Calculated properties

## cubic YAg2Al (Fm-3m)
DFT (r2SCAN) results
lightness in the CIE L*a*b* color space: 79
redness (a*): -5
CIE 1976 b* coordinate: 4
CIELAB chroma C*: 6

## Sr3ZnGa (Cmcm)
r2SCAN+rVV10 results
lightness in the CIE L*a*b* color space: 82
redness (a*): 5
CIE 1976 b* coordinate: 3
CIELAB chroma C*: 6

## Mn2Au6In (C2/m)
DFT (r2SCAN) results
modulus of the Mn atomic spin moment with SO coupling: 4.24 μB
total spin moment (SOC included): 8.68 μB per formula unit

## monoclinic Rh3PtGa2 (P2/m)
DFT (r2SCAN) results
formation energy: -0.50 eV/atom

## monoclinic Sc7Ru3 (C2/m)
DFT (r2SCAN) results
400–700 nm absorption cross section per volume of a sphere in water in the small-particle limit: 12 μm²/μm³
700–1350 nm absorption cross section per volume of a sphere in water in the small-particle limit: 4.1 μm²/μm³

## tetragonal Gd2VO4(PO4) (I-4m2)
r2SCAN shifted to the HSE06 gap results
long-wavelength limit of the optical refractive index n∞: 1.91
optical dielectric constant: 3.65
n at 589 nm: 1.95
birefringence Δn at long wavelengths: 0.130
birefringence Δn at 589 nm: 0.140
Abbe no.: 36

## orthorhombic Ba3Bi2O (Pbam)
r2SCAN+rVV10 results
closest Ba–O contact distance: 2.50 Å
shortest Bi–Bi distance: 3.02 Å

## monoclinic Au3GeP7 (P21/m)
DFT (r2SCAN) results
density of states at the Fermi energy: 0.074 per eV per atom

## orthorhombic SnIrO4 (Cmmm)
DFT (r2SCAN) results
number of electrons in occupied 2p states per O atom: 4.9
DOS-weighted average of E − EF over occupied O 2p states: -4.73 eV

## Ca4Mg3H14 (P-62m)
DFT (r2SCAN) results
energy separation ΔE to the next valence band: 1.17 eV

## monoclinic Mg7PdIn2 (C2/c)
DFT (r2SCAN) results
volume per atom: 21.7 A^3/atom

## C6H10NNaO9S (P-1)
r2SCAN+rVV10 results
bulk modulus B: 24 GPa

## monoclinic Sc2(SeO3)(SeO4)(TeO3) (P21/c)
hybrid DFT (HSE06) results
calculated electronic band gap: 5.39 eV

## Mn2Pt6B (Fm-3m)
r2SCAN + spin-orbit coupling results
magnetic polarization J (spin only): 0.86 T

## spiroffite-type Co2Te3O8
r2SCAN+U results
Vzz at the Co nucleus: -7.07 ×10²¹ V/m²
(Vxx − Vyy)/Vzz at the Co site: 0.66
magnitude of e²qQ/h at the Co site: 71.8 MHz
highest Co NQR frequency: 14.7 MHz

## ScVCo2Sb2 (Pmn21)
DFT (r2SCAN) results
net magnetization: 0.00 Bohr magnetons per atom

## rhombohedral Zn2InAl (R-3m)
DFT (r2SCAN) results
optical reflectivity R at 450 nm: 87 %
optical reflectivity R at 550 nm: 84 %
optical reflectivity R at 633 nm: 81 %
optical reflectivity R at 650 nm: 80 %

## cubic Rb3FeF6 (Fm-3m)
r2SCAN+U results
mean local plus induced spin moment per Fe atom: 5 μB

## monoclinic Pd8AlGe2 (C2/m)
DFT (r2SCAN) results
number of electrons in occupied 4p states per Ge atom: 2.6
DOS-weighted average of E − EF over occupied Ge 4p states: -4.33 eV

## triclinic K2CdSb(SH)S3 (P-1)
r2SCAN+rVV10 results
Vzz at the H nucleus: 2.19 ×10²¹ V/m²
(Vxx − Vyy)/Vzz at the H site: 0.04
magnitude of e²qQ/h at the H site: 0.151 MHz
highest H NQR frequency: 0.115 MHz

## monoclinic Cs3VCl6 (P21/c)
r2SCAN+U+rVV10 results
formation energy: -2.00 eV/atom

## hexagonal La2CuGa3 (P-6m2)
DFT (r2SCAN) results
magnitude of e²qQ/h at the Cu site: 45.6 MHz
highest Cu NQR frequency: 22.8 MHz

## monoclinic Ba2Co(BO3)2 (C2/m)
r2SCAN+U results
bandgap pressure coefficient αP: 16.7 meV/GPa
calculated change in band gap per unit volumetric strain: -1.29 eV
calculated direct band gap deformation potential ∂Eg,dir/∂ln V: -1.33 eV
logarithmic derivative of the magnetic moment with respect to volume: -0.03
bulk modulus: 77.0 GPa

## triclinic SrMoO3 (P-1)
r2SCAN+U results
Bader partial charge averaged over Sr sites: 1.63 e
Bader partial charge averaged over Mo sites: 2.33 e
Bader partial charge averaged over O sites: -1.32 e

## triclinic KHgCo2Cl8 (P-1)
hybrid DFT (HSE06) results
calculated electronic band gap: 0.26 eV

## orthorhombic Y11Ru4In9 (Cmmm), Mössbauer hyperfine parameters of 99Ru
DFT (r2SCAN) results
Ru Mössbauer isomer shift with respect to ruthenium metal: -0.15 mm/s
Ru quadrupole coupling constant: 0.48 mm/s
Vzz at the Ru nucleus: 6.21 ×10²¹ V/m²
(Vxx − Vyy)/Vzz at the Ru site: 0.63

## cubic BaAu4Bi (F-43m)
DFT (r2SCAN) results
formation energy: -0.40 eV/atom

## monoclinic Rh7Bi4S4 (C2/m)
DFT (r2SCAN) results
maximum ρλ over the transport axes: 34.7 ×10⁻¹⁶ Ω m²

## orthorhombic Ca4GaSn3 (Pmm2)
DFT (r2SCAN) results
absorptive part of the interband relative permittivity at 3 eV: 12
absorptive part of the interband relative permittivity at 5 eV: 6.1

## tetragonal TaNbZn2 (P4/mmm)
DFT (r2SCAN) results
average atomic basin volume of tantalum from Bader analysis: 16.8 Å^3
average atomic basin volume of niobium from Bader analysis: 15.9 Å^3
average atomic basin volume of zinc from Bader analysis: 15.3 Å^3

## LaAu3Ga3 (Pmmn)
DFT (r2SCAN) results
unscreened intraband plasma energy: 4.45 eV
minimum unscreened plasma energy over polarizations: 3.98 eV
lowest bulk plasmon energy: 13.19 eV
localised surface plasmon Q factor (−ε1/ε2) for 633 nm light: 0.38
absorptance averaged over the solar spectrum in the opaque limit: 36 %
daylight transmittance of a 10 nm film: 24 %

## Cs2ReF6 (P-3m1)
DFT (r2SCAN) results
volume per atom: 18.9 A^3/atom